DFT results

Within DFT (PBE), SnGeSi10 (space group Cm) (-3% biaxial strain in the (100) plane, other dimensions held) is found to have a hole mass (harmonic mean over directions) of 0.211 m_e, an energy relative to the unstrained cell of 27.31 meV/atom and a mean in-plane stress, positive in tension of -7.044 GPa.

Within mBJ, ordered Hf0.25Zr0.25Ti0.5O2 (space group C222) (-1.5% uniaxial strain along [010]) (remark: doubtful) is found to have a hole mass (harmonic mean over directions) of 2.977 m_e.

Ta2AlLaS8 (space group C2) was studied in DFT (PBE), where its hole mass (harmonic mean over directions) equals 0.524 m_e.

WMoTe4 (space group Pmmn) was studied in r2SCAN+rVV10 (remark: doubtful), where its hole mass (harmonic mean over directions) equals 1.301 m_e.

Within DFT (LDA), wurtzite CdS is found to have a hole mass (harmonic mean over directions) of 0.300 m_e. As measured, it has a hole mass of 0.8 m_e (300 K).

Zn2SnGeO6 (space group R3) was studied in DFT (LDA), where its hole mass (harmonic mean over directions) equals 2.369 m_e.

monoclinic WZnSr2O6 (-0.75% uniaxial strain along [010]) was studied in DFT (PBEsol) (remark: doubtful), where its hole mass (harmonic mean over directions) equals 0.817 m_e.

YLa3O6 (space group Cm) (-2% biaxial strain in the (001) plane) was studied in DFT (PBEsol) (remark: doubtful), where its hole mass (harmonic mean over directions) equals 1.892 m_e.

HfAl2SnO6 (space group P4/mmm) was studied in r2SCAN+rVV10 (remark: doubtful), where its hole mass (harmonic mean over directions) equals 0.376 m_e.

Within AM05, ordered inverse spinel TiMg2O4 (-1.5% biaxial strain in the (001) plane) is found to have a hole mass (harmonic mean over directions) of 1.937 m_e, an energy relative to the unstrained cell of 3.295 meV/atom and a mean in-plane stress, positive in tension of -3.118 GPa.

Within revPBE+D3(BJ), Bi4PO4I (space group C2/m) (+1.5% biaxial strain in the (001) plane) (remark: doubtful) is found to have a hole mass (harmonic mean over directions) of 0.677 m_e.

ZrHf2GeO8 (space group Amm2) was studied in DFT (PBEsol) (remark: doubtful), where its hole mass (harmonic mean over directions) equals 1.646 m_e.

Within DFT (PBE), MoTiLi2O6 (space group R3) is found to have a hole mass (harmonic mean over directions) of 1.976 m_e.

ordered GeSe0.5Te0.5 (space group Pmn21) was studied in r2SCAN+rVV10, where its hole mass (harmonic mean over directions) equals 0.203 m_e.

TiSnSr2O6 (space group Pmm2) was studied in DFT (r2SCAN) (remark: doubtful), where its hole mass (harmonic mean over directions) equals 1.131 m_e.

GaRbO2 (space group Fd-3m) (+1% biaxial strain in the (001) plane) was studied in DFT (LDA) (remark: doubtful), where its hole mass (harmonic mean over directions) equals 1.972 m_e.

Zn2HgCd3S6 (space group P3m1) was studied in DFT (LDA), where its hole mass (harmonic mean over directions) equals 0.269 m_e.

Within GLLB-SC, ScGe2SbTe5 (space group P3m1) is found to have a hole mass (harmonic mean over directions) of 0.170 m_e.

ordered ZrS0.25Se1.75 (space group C2) was studied in DFT (LDA) (remark: doubtful), where its hole mass (harmonic mean over directions) equals 1.174 m_e.

ordered Ga0.625Al0.375N (space group Cm) (-0.75% uniaxial strain along [001]) was studied in GLLB-SC, where its hole mass (harmonic mean over directions) equals 0.586 m_e.

hexagonal Gd2O3 was studied in DFT (r2SCAN), where its hole mass (harmonic mean over directions) equals 1.022 m_e and its largest spin moment on one atom equals 6.750 μB.

Within DFT (LDA), anatase-type SnO2 (space group I41/amd) (at 9 GPa) (remark: doubtful) is found to have a hole mass (harmonic mean over directions) of 2.829 m_e.

W2MoO9 (space group P-3m1) was studied in DFT (PBE) (remark: doubtful), where its hole mass (harmonic mean over directions) equals 1.728 m_e.

ZnGaInO4 (space group R3m) (-3% uniaxial strain along [0001]) was studied in DFT (PBEsol) (remark: doubtful), where its hole mass (harmonic mean over directions) equals 1.049 m_e.

Ge2STe (space group Cm) (-2% biaxial strain in the (001) plane) was studied in DFT (PBE), where its hole mass (harmonic mean over directions) equals 0.188 m_e, its energy relative to the unstrained cell equals 3.696 meV/atom and its mean in-plane stress, positive in tension equals -1.232 GPa.

Within DFT (PBEsol), Sn2TeO5 (space group C2/c) is found to have a hole mass (harmonic mean over directions) of 0.986 m_e.

Within DFT (PBE), Al2InScO6 (space group R3) is found to have a hole mass (harmonic mean over directions) of 2.140 m_e.

Within GLLB-SC, HfGeO4 (space group Pmmm) (at 5 GPa) is found to have a hole mass (harmonic mean over directions) of 2.172 m_e.

Within DFT (r2SCAN), NbCl2Br2 (space group Cm) (remark: doubtful) is found to have a hole mass (harmonic mean over directions) of 8.065 m_e.

SnCdO2 (space group P4/nmm) (at 1 GPa) was studied in rVV10, where its hole mass (harmonic mean over directions) equals 0.848 m_e.

ordered Mg0.25Zn0.75S0.5Se0.5 (space group P3m1) was studied in WC, where its hole mass (harmonic mean over directions) equals 0.328 m_e.

Within DFT (PBEsol), SnSiC2 (space group R3m) is found to have a hole mass (harmonic mean over directions) of 0.402 m_e, a shear modulus (Hill average) of 117.1 GPa, a Young's modulus (Hill average) of 285.5 GPa, an elastic constant C11 of 342.2 GPa and an elastic constant C12 of 88.41 GPa.